a hydrogen-like model (on r2SCAN's band mass) predicts that Ga at the Si position (Ga(Si)) in Be2Al5Si2As9 (C2) (remark: a hydrogen-like estimate) has an ionisation energy of the Ga acceptor (EA − E_VBM) of 0.09 eV and a deepest defect transition level, from the nearer of the VBM and CBM of 0.09 eV.